Computed values

[DFT (r2SCAN)] K3F2Br in Immm, uniaxially strained by +1.5% along [100]: longest distance from Br to its first shell of neighbours = 3.499 Å, mean transverse strain = -0.403 %
[hybrid DFT (HSE06)] MnVZr2 in R-3m: computed band gap = 0.00 eV
[hybrid DFT (HSE06)] MgCdZn2S4 in P-42m, -1% biaxial strain in the (001) plane (remark: without LO-TO splitting): top optical phonon = 358 cm-1
[MACE-MPA-0 (machine-learned potential)] CaVMnP2 in I-4m2 (remark: doubtful: it relaxed to a cell whose proportions differ from the given one's by over 8%): volume = 16.6 Å³/atom
[DFT (r2SCAN)] MoW2TaAs4 in Amm2: energy of formation = -0.18 eV/atom
[rev-vdW-DF2] InSbS3 in Cmc2_1: hole mass (harmonic mean over directions) = 0.559 m_e
[DFT (LDA)] PbBaSr2S4 in P2/m: energy of formation = -2.00 eV/atom
[TM] ordered CdS0.5Te0.25Se0.25 in I-4m2: energy of formation = -0.46 eV/atom
[revTPSS] Au3NbS3Te in R3m: hole mass (harmonic mean over directions) = 0.481 m_e
[hybrid DFT (HSE06)] ScPbO2F in P2_1/m: bulk modulus = 37 GPa
[hybrid DFT (HSE06)] BiScO3 in Cc: computed band gap = 3.76 eV
[DFT (PBEsol)] AgPt2Hf in P4/mmm: volume = 16.6 Å³/atom